Task: estimate the GW (G₀W₀@r2SCAN) result for tin substituting for beryllium in B3 beryllium selenide (sublattice concentration 1/16) (remark: doubtful).
Answer: computed maximum gap around the Fermi energy 1.635 eV
Measurements on undoped BeSe (F-43m) find a band gap of 4.2 eV.

Task: estimate the HSE06 result for cadmium substituting for lithium in Li2EuGeS4 in I-42m, tetragonal (sublattice concentration 1/8).
Answer: computed maximum gap around the Fermi energy 1.386 eV and computed energy gap between occupied and unoccupied states 0.000 eV
When undoped Li2EuGeS4 (tetragonal, I-42m) is measured, the band gap is 2.54 eV.

Task: estimate the TASK result for BaSiSe3 in C2/m, monoclinic.
Answer: computed maximum gap around the Fermi energy 3.401 eV and computed energy gap between occupied and unoccupied states 3.401 eV

Task: estimate the HISS result for InAl9Sb10 in P1, triclinic.
Answer: computed maximum gap around the Fermi energy 1.868 eV and computed energy gap between occupied and unoccupied states 1.868 eV

Task: estimate the DD-PBE0 result for a neutral tin-on-tellurium antisite (next to 1 Ca, 3 Pb and 2 Sn) in CaPb2SnTe4 in P2/m, monoclinic (cell size N_atoms = 32) (remark: doubtful: the moment doesn't fit the electron count, so bands are partly filled on this k-mesh).
Answer: computed maximum gap around the Fermi energy 0.510 eV, computed energy gap between occupied and unoccupied states 0.000 eV, total magnetic moment per cell 1 Bohr magnetons and maximum site-projected spin moment 0.166 Bohr magnetons

Q: What does HSE06 give for Ir substituting for Li in ilmenite-type LiNbO3 in R-3 (1 in 8) (remark: doubtful)?
A: The computed maximum gap around the Fermi energy is 2.349 eV.
As measured, undoped LiNbO3 (R3c) has an optical gap of 3.78 eV (single crystal, indirect, non-reduced crystal, optical absorption).

Q: What does HSE06 give for rock-salt strontium oxide?
A: The computed maximum gap around the Fermi energy is 4.782 eV and the computed energy gap between occupied and unoccupied states is 4.782 eV.
As measured, SrO (Fm-3m) has a band gap of 5.77 eV.

Q: What does r2SCAN give for arsenic substituting for germanium (site 1 of 3) in Ge3Si in Pmma, orthorhombic (sublattice concentration 1/24)?
A: The computed maximum gap around the Fermi energy is 0.265 eV and the computed energy gap between occupied and unoccupied states is 0.000 eV.

Task: estimate the B1WC result for sulfur on a lattice site (site 1 of 2) in C (carbon) in R-3m, rhombohedral (3.57% S substitution) (remark: doubtful: the k-mesh, or the interpolation on it, may be too coarse).
Answer: computed maximum gap around the Fermi energy 0.381 eV and computed energy gap between occupied and unoccupied states 0.381 eV
When undoped C (phase not stated) is measured, the band gap is 5.2 eV.

Task: estimate the DD-RSH-CAM result for Cd3Zn4S7 in Cm, monoclinic.
Answer: computed maximum gap around the Fermi energy 3.026 eV and computed energy gap between occupied and unoccupied states 3.026 eV

Q: What does DD-PBE0 give for a neutral selenium-site vacancy in LiAgAl2Se4 in I-4, tetragonal (cell size N_atoms = 32)?
A: The computed maximum gap around the Fermi energy is 3.255 eV and the computed energy gap between occupied and unoccupied states is 3.255 eV.

Task: estimate the HSE06 result for germanium-III.
Answer: computed maximum gap around the Fermi energy 0.952 eV and computed energy gap between occupied and unoccupied states 0.952 eV